transition-state theory on ωB97M-V//r²SCAN+rVV10 run on amorphous HfO2 surface bearing 6.7 OH groups per nm², reaction HfCl4 → HfCl3* + Cl* at a full inhibitor layer of HCOOH (bound by HCOOH + OH* → CHO2* + H2O; 6.7 per nm²), less one molecule per cell,, A = 1.19 nm², P = 10 Pa (remark: not checked against measurements; from a constrained structure, not a true saddle; one patch of a glass that a learned potential made; with estimated vibrations) finished: Arrhenius activation energy referenced to the adsorbed state at 250 °C = 0.70 eV, lg(k/s⁻¹) for the reaction starting from the adsorbed state, 250 °C = 6.0, lg(r_f / s⁻¹) per site, reverse reaction excluded, T = 250 °C = 4.1
transition-state theory on rev-vdW-DF2//r²SCAN+rVV10 run on Mo(110) (clean surface), reaction MoCl5 → MoCl4* + Cl* at a full inhibitor layer of butanal (bound by butanal → C4H7O* + ½ H2; 5.9 per nm²), less one molecule per cell,, A = 1.54 nm², P = 10 Pa (remark: not checked against measurements; each molecule is taken to wait as the bound ion; from a constrained structure, not a true saddle; the adsorbed precursor is ionized, so this holds only at about one per cell; the inhibitors move aside, over an unknown barrier; the top may be a constrained point on the way into the layer; with estimated vibrations) finished: Arrhenius activation energy referenced to the adsorbed state at 400 °C = 1.39 eV, lg(k/s⁻¹) for the reaction starting from the adsorbed state, 400 °C = 2.0, lg(r_f / s⁻¹) per site, reverse reaction excluded, T = 400 °C = -1.4
transition-state theory on rev-vdW-DF2//r²SCAN+rVV10 run on amorphous SiO2 surface bearing 4.1 OH groups per nm², reaction O-H* + MoCp2H2 → O-MoH(C5H5)2* + H2 (MoCp2H2 = bis(cyclopentadienyl)dihydridomolybdenum) at a full inhibitor layer of bis(dimethylamino)dimethylsilane (bound by SiMe2(NMe2)2 + H* → SiC4H12N* + C2H7N; 2.1 per nm²), A = 1.45 nm², P = 10 Pa (remark: not checked against measurements; a spectator ligand has slipped on or left its metal; an unconfirmed saddle; one patch of a glass that a learned potential made; the slab has a lower form; with estimated vibrations) finished: Arrhenius activation energy referenced to the adsorbed state at 250 °C = 3.03 eV, lg(k/s⁻¹) for the reaction starting from the adsorbed state, 250 °C = -16.4, common logarithm of the rate coefficient for the reverse process (per second) at 250 °C = -7.1, log10 of the probability of reaction per gas-surface collision at 250 °C = -27.2
transition-state theory on optB88-vdW//r²SCAN+rVV10 run on Ru(0001) (clean surface), reaction Ru(dmpd)2 → C14H21Ru* + H* (by C-H scission; Ru(dmpd)2 = bis(2,4-dimethylpentadienyl)ruthenium) at a full inhibitor layer of butanethiol (bound by BuSH → C4H9S* + ½ H2; 5.7 per nm²), A = 1.57 nm², P = 10 Pa (remark: not checked against measurements; a surface atom is drawn up, over an unknown barrier; from a constrained structure, not a true saddle; with estimated vibrations) finished: Arrhenius activation energy referenced to the adsorbed state at 250 °C = 5.81 eV, lg(k/s⁻¹) for the reaction starting from the adsorbed state, 250 °C = -43.6, log10 of the probability of reaction per gas-surface collision at 250 °C = -56.7
transition-state theory on optB88-vdW//r²SCAN+rVV10 run on clean TiN(100), reaction Ru(C6H6)(chd) → Ru(chd)* + C6H6* (and then C6H6 leaves to the gas; Ru(C6H6)(chd) = (benzene)(1,3-cyclohexadiene)ruthenium), A = 1.16 nm², P = 10 Pa (remark: r2SCAN+rVV10 missed its lab check on sticking probabilities; a higher saddle may lie on the way; the adsorbed molecule has a nearly broken bond) finished: Arrhenius activation energy referenced to the adsorbed state at 250 °C = 0.19 eV, lg(k/s⁻¹) for the reaction starting from the adsorbed state, 250 °C = 11.8
transition-state theory on ωB97M-V//r²SCAN+rVV10 run on amorphous Si3N4, surface groups: 4.3 NH2/nm² + 4.3 NH/nm², reaction Mo(cht)(CO)3 → Mo(cht)(CO)2* + CO (Mo(cht)(CO)3 = tricarbonyl(cycloheptatriene)molybdenum) at a full inhibitor layer of butanal (bound by butanal → C4H8O*; 0.9 per nm²), A = 1.16 nm², P = 10 Pa (remark: not checked against measurements; an unconfirmed saddle; its edge-sharing tetrahedra may be unusually reactive; one patch of a glass that a learned potential made; the slab has a lower form; with estimated vibrations) finished: Arrhenius activation energy referenced to the adsorbed state at 250 °C = 1.41 eV, lg(k/s⁻¹) for the reaction starting from the adsorbed state, 250 °C = -1.0, common logarithm of the rate coefficient for the reverse process (per second) at 250 °C = 2.7, log10 of the probability of reaction per gas-surface collision at 250 °C = -10.6
transition-state theory on optB88-vdW//r²SCAN+rVV10 run on Cu(111) (clean surface), reaction HfCp(NMe2)3 → C11H22HfN3* + H* (by C-H scission; HfCp(NMe2)3 = (cyclopentadienyl)tris(dimethylamido)hafnium) at a full inhibitor layer of acetylacetone (enol) (bound by Hacac → C5H7O2* + ½ H2; 2.7 per nm²), A = 1.48 nm², P = 10 Pa (remark: not checked against measurements; the inhibitors move aside, over an unknown barrier; with estimated vibrations) finished: Arrhenius activation energy referenced to the adsorbed state at 250 °C = 1.29 eV, lg(k/s⁻¹) for the reaction starting from the adsorbed state, 250 °C = 0.3, log10 of the probability of reaction per gas-surface collision at 250 °C = -10.1
transition-state theory on r²SCAN+rVV10 run on amorphous TiO2 with 4.1 OH per nm², carrying the product of O-H* + MoF6 → O-MoF5* + HF (with that O pulled off the surface in the product's settled form), reaction MoOF5* + H2 → MoHOF4* + HF, A = 1.46 nm², P = 10 Pa (remark: not checked against measurements; one patch of a glass that a learned potential made; the adsorbed and transition states count from slightly different forms of the surface; the precursor's own reaction is doubtful; the reference surface relaxed to a lower form; the surface rearranged as it relaxed) finished: Arrhenius activation energy referenced to the adsorbed state at 250 °C = 1.54 eV, log10 of the prefactor of the reaction from the adsorbed state in s⁻¹ at 250 °C = 9.3, lg(k/s⁻¹) for the reaction starting from the adsorbed state, 250 °C = -5.6
transition-state theory on optB88-vdW//r²SCAN+rVV10 run on bare W(110), reaction Hf(NMe2)4 → C8H23HfN4* + H* (by C-H scission; Hf(NMe2)4 = tetrakis(dimethylamido)hafnium) at a full inhibitor layer of iodoethane (bound by EtI → C2H4* + I* + ½ H2; 2.7 per nm²), less one molecule per cell,, 1.48 nm² cell, gas at 10 Pa (remark: not checked against measurements; the inhibitors move aside, over an unknown barrier; the reference layer relaxed to a lower form; with estimated vibrations) finished: Arrhenius activation energy referenced to the adsorbed state at 250 °C = 0.84 eV, lg(k/s⁻¹) for the reaction starting from the adsorbed state, 250 °C = 0.5, common logarithm of the rate coefficient for the reverse process (per second) at 250 °C = -0.5, log10 of the probability of reaction per gas-surface collision at 250 °C = -9.0
transition-state theory on HSE06-D3(BJ)//r²SCAN+rVV10 run on amorphous Al2O3 surface bearing 7.2 OH groups per nm², reaction OH* + ethanedithiol → C2H5S2* + H2O (ethanedithiol = 1,2-ethanedithiol), A = 1.11 nm², P = 10 Pa (remark: r2SCAN+rVV10 missed its lab check on sticking probabilities; one patch of a glass that a learned potential made; the slab has a lower form) finished: Arrhenius activation energy referenced to the adsorbed state at 250 °C = 0.52 eV, lg(k/s⁻¹) for the reaction starting from the adsorbed state, 250 °C = 6.4, common logarithm of the rate coefficient for the reverse process (per second) at 250 °C = 10.6, log10 of the probability of reaction per gas-surface collision at 250 °C = -1.9
transition-state theory on HSE06-D3(BJ)//r²SCAN+rVV10 run on Si0.5Ge0.5(100)-(2×1), with one H on each dimer atom, reaction SiH3Me → SiH2Me* + H* (opening one of the surface's Si-Ge bonds; SiH3Me = methylsilane), 1.22 nm² cell, gas at 10 Pa (remark: r2SCAN+rVV10 missed its lab check on sticking probabilities; one random arrangement of the alloy; with estimated vibrations) finished: Arrhenius activation energy referenced to the adsorbed state at 250 °C = 2.00 eV, lg(k/s⁻¹) for the reaction starting from the adsorbed state, 250 °C = -6.4, common logarithm of the rate coefficient for the reverse process (per second) at 250 °C = -6.9, log10 of the probability of reaction per gas-surface collision at 250 °C = -18.7
transition-state theory on HSE06-D3(BJ)//r²SCAN+rVV10 run on amorphous Ta2O5 surface bearing 4.7 OH groups per nm², reaction O-H* + Ru(tmm)(CO)3 → O-Ru(CO)3(tmm·H)* (Ru(tmm)(CO)3 = tricarbonyl(trimethylenemethane)ruthenium) at a full inhibitor layer of acetylacetone (enol) (bound by Hacac + OH* → C5H7O2* + H2O; 3.1 per nm²), less one molecule per cell,, A = 1.27 nm², P = 10 Pa (remark: not checked against measurements; one patch of a glass that a learned potential made; the slab has a lower form; with estimated vibrations) finished: Arrhenius activation energy referenced to the adsorbed state at 250 °C = 1.16 eV, lg(k/s⁻¹) for the reaction starting from the adsorbed state, 250 °C = 1.0, common logarithm of the rate coefficient for the reverse process (per second) at 250 °C = 4.9, lg(r_f / s⁻¹) per site, reverse reaction excluded, T = 250 °C = -4.3
transition-state theory on rev-vdW-DF2//r²SCAN+rVV10 run on non-crystalline RuO2 skin on Ru(0001) carrying 3.8 OH groups per nm² (native oxide of ruthenium, modelled), reaction O-H* + Ru(tmm)(CO)3 → O-Ru(CO)3(tmm·H)* (Ru(tmm)(CO)3 = tricarbonyl(trimethylenemethane)ruthenium) at a full inhibitor layer of bis(dimethylamino)dimethylsilane (bound by SiMe2(NMe2)2 + H* → SiC4H12N* + C2H7N; 1.9 per nm²), A = 1.57 nm², P = 10 Pa (remark: not checked against measurements; from a constrained structure, not a true saddle; its electronic state is in doubt; one patch of a glass that a learned potential made; the true top may be higher; with estimated vibrations) finished: Arrhenius activation energy referenced to the adsorbed state at 250 °C = 1.72 eV, lg(k/s⁻¹) for the reaction starting from the adsorbed state, 250 °C = -4.2, lg(r_f / s⁻¹) per site, reverse reaction excluded, T = 250 °C = -14.1
transition-state theory on rev-vdW-DF2//r²SCAN+rVV10 run on AlN(0001), with NH2 on three in four of the top Al atoms and NH3 on the rest, carrying the product of N-H* + Mo(NtBu)2(NMe2)2 → N-Mo(NtBu)2(NMe2)* + HNMe2, reaction Mo(NtBu)2(NMe2)* + H2 → MoH(NtBu)2* + HNMe2, A = 1.00 nm², P = 10 Pa (remark: not checked against measurements; the adsorbed and transition states count from slightly different forms of the surface; the polar slab has an unscreened field; the precursor's own reaction is doubtful; the reference surface relaxed to a lower form) finished: Arrhenius activation energy referenced to the adsorbed state at 250 °C = 1.70 eV, lg(k/s⁻¹) for the reaction starting from the adsorbed state, 250 °C = -7.0